Simulation summary

1. purple plague (gold dialuminide): r²SCAN energy of formation -0.49 eV/atom; vs observed: formation enthalpy = -30.2 kcal/mol, or -0.437 eV/atom (298 K)
2. Cs₂RhF₄Cl₂ (1 0 0) surface (space group I4/mmm), 6.9 Å thick film: HSE03 electron affinity 5.42 eV
3. InGa₃Al₂N₆ (1 0 0) surface (space group C2), 14.4 Å thick film: HSE06 mean distance to the nearest neighbour 1.896 Å, distance between the film's outermost nuclei 13.09 Å, shortest distance between two atoms 1.791 Å
4. Zr₃MnAl₃Si₂ (space group P6̄2m): r²SCAN energy of formation -0.61 eV/atom
5. HfNiSi3 (space group Cmmm), (010) surface, 10.1 Å film: HISS calculated band gap 0.00 eV
6. CrCo₅ (0 1 0) surface (space group Amm2), 7.4 Å thick film: PBEsol (remark: doubtful: the cells may be in different spin or electronic states, so their differences needn't come from the stated change) net moment 0.91 μB/atom
7. LaPd₄Se₂ (space group P4₂/mnm), Te substitutional on Se, 1 of 8 replaced: SCAN (remark: doubtful: it includes the strain energy of another functional's geometry) substitution energy -0.03 eV
8. D019 MoCo3 (space group P63/mmc): r2SCAN+rVV10 density of states within about 0.4 eV of the Fermi level 0.708 states/eV per atom, spin polarisation near the Fermi level 1.18 %, largest spin moment on one atom 0.823 μB
9. FeAs₂O (space group Pmc2₁), neutral Cu in an interstitial position, simulation box of 32 atoms: HSE06 calculated widest gap near the Fermi level 0.591 eV, calculated gap between filled and empty levels 0.397 eV, net spin moment of the cell 1 μB, largest spin moment on one atom 3.521 μB
10. Nb2Mo2S3Se5 (space group Cm), P substituting for Se (site 1 of 5), 1 in 15: HSE06+D3(BJ) (remark: doubtful: it includes the strain energy of another functional's geometry) substitution energy 1.66 eV
11. Hf₃Rh₂In₃ (space group P6̄2m): r²SCAN lattice constant a 7.418 Å, lattice constant c 3.277 Å, density 11.55 g/cm³, mean distance to the nearest neighbour 2.818 Å, mean distance from Hf to its 12 nearest neighbours 3.030 Å
12. Sc₂Cu₂Sn (1 1 0) surface (space group Cmmm), 11.9 Å thick film: PBEsol density of states within about 0.2 eV of the Fermi level 0.778 states/eV per atom
13. TiIn, thin (001)-oriented layer, film thickness ca. 10 Å, Miller–Bravais indices {10-10} in the hexagonal parent, Au substitution at the outermost In positions: SOGGA work function 4.36 eV
14. AcSbOSe₂ (space group P4/nmm): TASK (remark: doubtful: the k-points may have missed a band edge, or a crossing of bands) calculated smallest direct gap 0.529 eV
15. HNiOCl (0 1 0) surface (space group R3m), 6.5 Å thick film: HSE06 electron affinity 3.53 eV
16. Co₃Cu (112̄0) surface (space group R3̄m), 4.9 Å thick film: HSE06 (remark: doubtful: the cells may be in different spin or electronic states, so their differences needn't come from the stated change) density of states within about 0.2 eV of the Fermi level 0.189 states/eV per atom, spin polarisation near the Fermi level 37.51 %, largest spin moment on one atom 2.243 μB